| formula | symmetry | system | experiment | functional | remark | result |
|---|---|---|---|---|---|---|
| BaSnO3 | Imma, no. 74 | In_{Sn} defect, 1 in 6 | undoped BaSnO3 (perovskite, Pm-3m): band gap = 3.1 eV | DFT-r2SCAN | doubtful | calculated largest Eg near the Fermi energy 1.954 eV; calculated energy separation between the highest filled and lowest empty states 0.000 eV |
| SrCu3 | R-3m | Ag substituting for Cu (site 1 of 2), 1 in 24 | - | DFT-r2SCAN | - | DOS near EF (about ±0.4 eV) 0.368 states/eV per atom |
| La2Ru2GeSi | P4mm, no. 99 | neutral Va_{Ru} defect, 24-atom cell, from the pure elements | - | DFT-PBEsol | - | energy of formation 1.9 eV |
| MgY2Pd3Al4 | P-4m2, no. 115 | Pt_{Pd} defect (8-fold site), 1 in 12 | - | PET-OMat-S (machine-learned potential) | - | ΔE_sub -0.6 eV |